DFT results

1. pseudomorphic V on Al(100): rev-vdW-DF2 (remark: the same calculation in r2SCAN+rVV10 missed its lab check on wetting; the program warned about an electronic state) monolayer binding energy per adatom, relative to atoms in vacuum, for the first ML (> 0 if bound) 4.56 eV
2. reaction HSCH2CH2SH(g) → 2 CH2SH(g), parent molecule: 1,2-ethanedithiol: ωB97M-V//ωB97X-D3(BJ) (remark: not checked against measurements) energy required to break the bond at T = 0 K 3.28 eV
3. vapor-phase oxidative addition (OA) step Mo(CO)5 + HCl → MoHCl(CO)5: ωB97M-V//ωB97X-D3(BJ) Eckart-barrier tunneling enhancement factor at the highest saddle point at 100 °C 1, Eckart-barrier tunneling enhancement factor at the highest saddle point at 200 °C 1, Eckart-barrier tunneling enhancement factor at the highest saddle point at 300 °C 1, Eckart-barrier tunneling enhancement factor at the highest saddle point at 400 °C 1
4. the reaction COOH* → COH* + O* on W(110): optB88-vdW//rev-vdW-DF2 (remark: the same calculation in rev-vdW-DF2 missed its lab check) intrinsic activation energy of the surface step, from the adsorbed reactant 0.23 eV
5. gaseous NbF4(NHMe), name: tetrafluoro(methylamido)niobium: B2GP-PLYP-D3(BJ)//ωB97X-D3(BJ) (remark: not checked against measurements) first vertical ionization energy 10.43 eV, electron affinity (vertical) 0.92 eV, AEA 1.54 eV, anion vertical electron detachment energy (VEDE) 2.03 eV
6. gaseous TiEt⁻, triplet, anion of: ethyltitanium: B2GP-PLYP-D3(BJ)//ωB97X-D3(BJ) (remark: the singlet is spin-contaminated, so the true gap is probably about twice this) E(singlet) − E(triplet) 0.50 eV
7. bare monoclinic HfO2(-111), band of the rock of CH3 bonded to N (mixed with the antisymmetric N-C stretch of CH3 bonded to N; skeletal bend at Hf bonded to N and six O; the 3rd highest in wavenumber of 3 such; one mode per cell) at the reacting site after the step SiMe3(NMe2) → SiMe3* + NMe2*, 1.3 nm² cell: r2SCAN+rVV10 (remark: such values missed their lab check in r2SCAN+rVV10; the product may have lower forms) harmonic frequency ω 1041 cm-1, ν̃_harm with H replaced by ²H 819 cm-1
8. ZB GaAs, Sc_{Ga}, charge state 0, defect concentration 1×10²⁰ cm⁻³, T = 300 K, within the RTA: r2SCAN + T-matrix and Boltzmann transport (remark: this method missed its lab check) phonon frequency f_50 at 50% of the accumulated κph 1.7 THz, MFP at the 50% point of the phonon thermal conductivity accumulation function 110 nm
9. the first intermediate in the aqueous cleavage of the Si-N bond of Si(NHSiH3)2F-NHSiH3 (a cluster model of silicon nitride) by acid hydrolysis with H3O⁺, 3 further explicit waters, etchant at 1 mol/L, associative path; at this point: adduct: ωB97M-V/SMD//B3LYP-D4 WBI of the Si–N bond to the leaving group 0.81, intrinsic atomic orbital partial charge on the central silicon atom 1.79 e, leaving-nitrogen IAO charge -1.17 e, Wiberg bond order (WBO) of the new silicon–oxygen bond 0.42
10. amorphous Si3N4 with 4.3 NH2 and 4.3 NH per nm², MoCl5 adsorbed on a full inhibitor layer of acetic acid (bound by AcOH + NH2* → C2H3O2* + NH3; 4.3 per nm²), 1.16 nm² cell, gas at 10 Pa: transition-state theory on optB88-vdW//r2SCAN+rVV10 (remark: not checked against measurements; one patch of a glass that a learned potential made; the slab has a lower form; with estimated vibrations) base-10 logarithm of the equilibrium fractional coverage of the intact adsorbate at 400 °C, without reactions -8.7
11. CH2CHCHC surface species on a CoSi2(111) slab with silicon termination: optB88-vdW//rev-vdW-DF2 (remark: the same calculation in rev-vdW-DF2 missed its lab check) formation energy ΔEf with respect to gaseous CH4 and H2 4.79 eV
12. sinoite (Si2N2O), Ge_{Si}, lowest-energy configuration for each charge state: DD-r2SCAN (remark: not checked against measurements) relaxation volume in charge state 0 4.2 Å3, biaxial strain coefficient of the formation energy, (001) plane, tensile strain positive, charge state q = 0 -66 meV/%, dE_f/dε (uniaxial stress ∥ [100], tensile ε > 0, q = 0) -29 meV/%
13. V_O + H near the interface of a-Al2O3 on a-InGaZnO4, 1.6 Å into the a-InGaZnO4 from interface 2: r2SCAN meta-GGA (remark: one site in one model; shallow levels aren't counted; the passivant doesn't stay bonded at the defect; includes a wider rearrangement of the stack; its depth differs with its charge) q for E_VBM ≤ EF ≤ E_CBM in a-InGaZnO4 3 e
14. clean Cu(111), C atom (bonded to H and 2 C, and to Cu of the surface) of intact adsorbed hexafluoroacetylacetone (enol), coverage 1.14 × 10¹⁴ cm⁻²: r2SCAN+rVV10 length of the C–H bond 1.08 Å, shortest C-C bond distance 1.40 Å, upper end of the C–C bond-length range 1.47 Å, d(C–Cu_surf) 2.20 Å, height along the surface normal, measured from the adsorbate-free slab's topmost heavy atom 2.2 Å
15. amorphous In-Ga oxide (In:Ga = 1:2), Ga atom (bonded to 6 O at 1.89 to 2.07 Å), defect-free, quenched sample 2: HSE06 on r2SCAN geometries (remark: such values missed their lab check; a learned potential made the glass) ⁷¹Ga NMR quadrupolar coupling parameter C_Q -16.6 MHz
16. an N vacancy near the interface of Si3N4 on the polar faces of GaN, 1.4 Å into the amorphous Si3N4 from interface 2, the N face, (000-1), of GaN against Si3N4, total charge +1, reaction: the N vacancy + H2 → 2 H on its cations: r2SCAN meta-GGA (remark: one path at one site in one model; the bonds that change differ from those named; the reactants have a lower arrangement; not checked against measurements) forward activation energy 0.69 eV, energy difference between final and initial states, E_f − Ei -0.45 eV